DFT results

compound & symmetry & system & theory & computed electronic band gap [eV] \\
\hline
scheelite-type PbMoO$_{4}$ & - & - & AM05 & 2.7 \\
Ti5Ru4Rh & P4/mmm & (110) surface, 8.6 Å film & HSE06 & 0.0 \\